Calculated properties

| Formula | Space group | System | Functional | Remark | Result | experiment |
|---|---|---|---|---|---|---|
| ordered AgAl0.5In0.5W2O8 | P2 | - | SCAN | doubtful | orientationally averaged effective hole mass (harmonic average) 4.861 m₀ | - |
| AlGa2ScO6 | R3 | - | PBE+rVV10L | doubtful | orientationally averaged effective hole mass (harmonic average) 2.063 m₀ | - |
| ordered In0.5Ga0.5S0.25Se0.75 | Cm | sheet, 1 layer | r2SCAN | - | orientationally averaged effective hole mass (harmonic average) 3.659 m₀ | - |
| InAlCdO4 | Imma | - | LDA | doubtful | orientationally averaged effective hole mass (harmonic average) 1.376 m₀ | - |
| CdCl2 | R-3m | sheet, 2 layers | LDA | doubtful | orientationally averaged effective hole mass (harmonic average) 1.047 m₀ | - |
| ZnSiN2 | P3m1 | - | PBE | - | orientationally averaged effective hole mass (harmonic average) 0.596 m₀; GH 91.82 GPa; Young's modulus E in the Hill approximation 232.7 GPa; elastic stiffness constant C11 301.1 GPa; elastic stiffness constant C12 113.0 GPa | - |
| InNaTe2 | I4/mcm | - | r2SCAN | - | orientationally averaged effective hole mass (harmonic average) 0.517 m₀ | - |
| ordered Sn0.75Si0.25O2 | P2/m | - | PBE | - | orientationally averaged effective hole mass (harmonic average) 1.680 m₀; GH 95.16 GPa; Young's modulus E in the Hill approximation 245.1 GPa; Poisson's ratio νH in the Hill approximation 0.288; longitudinal wave speed cL in a polycrystal 7.161 km s⁻¹; shear sound speed (polycrystalline) 3.909 km s⁻¹ | - |
| ordered Ba0.5Sr0.5ZrO3 | Cmcm | - | rSCAN | doubtful | orientationally averaged effective hole mass (harmonic average) 2.088 m₀ | - |
| 4H-CdI2 | - | sheet, 1 layer | PBE+D3(BJ) | - | orientationally averaged effective hole mass (harmonic average) 0.725 m₀ | - |
| Pt2SnS2Se4 | C2 | - | PBEsol | - | orientationally averaged effective hole mass (harmonic average) 0.618 m₀ | - |
| Sr2Cs5Sb3 | I4/mmm | - | PBE | doubtful: the gap is so narrow that the bands may be inverted | orientationally averaged effective hole mass (harmonic average) 0.572 m₀ | - |
| β-InSe | - | - | r²SCAN+D3(BJ) | - | orientationally averaged effective hole mass (harmonic average) 0.231 m₀ | InSe (hexagonal): hole mass 0.5 m_e (in the basal plane) |
| CdZn2Mg3S3Se3 | Cm | - | PBEsol | - | orientationally averaged effective hole mass (harmonic average) 0.432 m₀; alloy formation enthalpy from the R3m parent compounds MgZnSSe and MgCdSSe -3.671 meV per atom | - |
| Pt3PdSe4S4 | P-1 | - | PBEsol | - | orientationally averaged effective hole mass (harmonic average) 0.665 m₀; alloy formation enthalpy from the P21/c parent compounds PdSeS and PtSeS -0.241 meV per atom | - |
| ordered SnS0.5Se1.5 | P21/m | sheet, 2 layers | r²SCAN+D3(BJ) | - | orientationally averaged effective hole mass (harmonic average) 0.382 m₀ | - |
| InSbSeTe2 | R3m | sheet, 1 layer | PBE+D3(BJ) | - | orientationally averaged effective hole mass (harmonic average) 0.359 m₀ | - |
| Ge5SiAsP5 | Cm | - | r²SCAN+D3(BJ) | - | orientationally averaged effective hole mass (harmonic average) 0.377 m₀ | - |
| ordered Hf0.5Ti0.5NBr0.25Cl0.75 | Pm | - | LDA | doubtful | orientationally averaged effective hole mass (harmonic average) 0.431 m₀ | - |
| MoSnCdO6 | P312 | - | PBE | - | orientationally averaged effective hole mass (harmonic average) 1.269 m₀; GH 34.55 GPa; Young's modulus E in the Hill approximation 93.23 GPa; elastic stiffness constant C11 214.5 GPa; elastic stiffness constant C12 123.5 GPa | - |
| Ca3CdC4O12 | P-1 | - | r2SCAN | doubtful | orientationally averaged effective hole mass (harmonic average) 4.449 m₀ | - |
| ordered W0.5Mo0.5Te2 | Cm | - | r²SCAN+D3(BJ) | - | orientationally averaged effective hole mass (harmonic average) 1.340 m₀ | - |
| ordered KAg2Cl2I0.5Br0.5 | Pm | - | PW91 | doubtful | orientationally averaged effective hole mass (harmonic average) 3.296 m₀ | - |
| ordered La2Hf0.5Zr1.5O7 | R-3m | - | PBE | - | orientationally averaged effective hole mass (harmonic average) 0.908 m₀; GH 84.14 GPa; Young's modulus E in the Hill approximation 214.3 GPa; Γ-point frequency of the computational cell's topmost phonon branch 721.2 1/cm; alloy formation enthalpy from the Fd-3m parent compounds La2Zr2O7 and La2Hf2O7 0.084 meV per atom; Poisson's ratio νH in the Hill approximation 0.274 | - |
| MgZn3SSeTe2 | Pm | - | AM05 | - | orientationally averaged effective hole mass (harmonic average) 0.323 m₀; alloy formation enthalpy from the Pm parent compounds Mg4SSeTe2 and Zn4SSeTe2 15.85 meV per atom | - |
| Mg2Be4P3N | Cm | - | PBE | - | orientationally averaged effective hole mass (harmonic average) 0.380 m₀ | - |
| ordered Hf0.5Zr0.25Ti0.25NBr | Fmm2 | - | rev-vdW-DF2 | doubtful | orientationally averaged effective hole mass (harmonic average) 0.564 m₀ | - |
| Y2SiGeO7 | Cm | - | LDA | - | orientationally averaged effective hole mass (harmonic average) 2.850 m₀ | - |
| InScGaN3 | Cm | - | PBEsol | - | orientationally averaged effective hole mass (harmonic average) 1.090 m₀ | - |
| SnBiSbTe4 | C2/m | sheet, 1 layer | r2SCAN | - | orientationally averaged effective hole mass (harmonic average) 0.188 m₀ | - |
| ordered PbHf0.25Zr0.25Ti0.5O3 | I4mm | - | PBEsol | - | orientationally averaged effective hole mass (harmonic average) 0.506 m₀; alloy formation enthalpy from the P4mm parent compounds Pb2ZrTiO6 and Pb2HfTiO6 0.362 meV per atom; Γ-point frequency of the computational cell's topmost phonon branch 828.9 1/cm | - |
| ordered InSe0.75S0.25 | Pmn21 | sheet, 1 layer | RPBE+D3 | - | orientationally averaged effective hole mass (harmonic average) 4.465 m₀ | - |